DFT results

* C8H18N2NiO6 (P2_1): r²SCAN+rVV10 Ni atomic magnetic moment μ(Ni) 1.65 μB